r2SCAN+rVV10 predicts that HfI4 on a distorted clean cubic TaN(100) surface (associative (non-dissociative) adsorption at 0.65 nm⁻²) (remark: this method missed its lab check; distant slab atoms move, so it may depend on the cell's size; the thin slab distorts; the surface is metastable, as it has a lower form) has an adsorption energy, negative when adsorption is favourable of -4.54 eV.

ωB97X-D3(BJ) gives the gas-phase ligand exchange RhH(CO)4 + In(CH3)3 → Rh(CH3)(CO)4 + InH(CH3)2 a d(Rh-H) for the reacting bond of reactant 1 of 1.58 Å, a Mayer bond order (MBO) of the reactive Rh–H bond in the first reactant of 0.78, a Hirshfeld stockholder charge of the first reactant's rhodium atom of 0.16 e, a r(In-C) for the reacting bond of reactant 2 of 2.15 Å, a BO_Mayer(In–C) of the reacting bond in reactant 2 of 1.03 and a q(In) (Hirshfeld, second reactant) of 0.60 e.